Computed values

cubic Li<sub>3</sub>B<sub>3</sub>Te<sub>2</sub>O<sub>12</sub> in Ia-3d, No. 230 by r2SCAN meta-GGA → compression modulus 177 GPa
rhombohedral Y<sub>14</sub>Cu<sub>2</sub>P<sub>6</sub>S<sub>7</sub> in R-3m, No. 166 by r2SCAN meta-GGA → compression modulus 91 GPa
orthorhombic MoNiB in Pnma, No. 62 by r2SCAN meta-GGA → compression modulus 310 GPa
tetragonal TaRh<sub>2</sub>GaGe<sub>4</sub> in P-4n2, No. 118 by DFT (PBEsol) → compression modulus 153 GPa
orthorhombic Ag<sub>2</sub>Au in Immm, No. 71 by r2SCAN meta-GGA → compression modulus 119 GPa
rhombohedral strontium dithionate (SrS<sub>2</sub>O<sub>6</sub>) in R-3, No. 148 by r2SCAN meta-GGA → compression modulus 48 GPa
rhombohedral YThSbAs in R3m, No. 160 by r2SCAN+rVV10 → compression modulus 85 GPa
tetragonal HfGeTe in P4/nmm, No. 129 by r2SCAN+D4 → compression modulus 46 GPa
monoclinic copper monoxide (CuO) in C2/c, No. 15 by r2SCAN+U → compression modulus 115 GPa
cubic Mo<sub>3</sub>Tc<sub>4</sub>Ge in Im-3m, No. 229 by DFT (PBEsol) → compression modulus 289 GPa
hexagonal Lu<sub>4</sub>Cu<sub>3</sub>ZnSn<sub>4</sub> in P6<sub>3</sub>/mmc, No. 194 by r2SCAN meta-GGA → compression modulus 84 GPa
orthorhombic Cu<sub>3</sub>GaS<sub>4</sub> in P222<sub>1</sub>, No. 17 by r2SCAN meta-GGA → compression modulus 88 GPa